Calculated properties

formula  space group  functional  cell parameter a [Å]  b lattice parameter [Å]  lattice constant c [Å]  ρ<sub>calc</sub> [g cm⁻³]  average nearest-neighbour interatomic distance [Å]  ∠(a, c) of the conventional cell [degrees]
MnAu8Cu2  C2/m  DFT (PBEsol)  14.21  4.032  6.362  16.79  2.716  107.5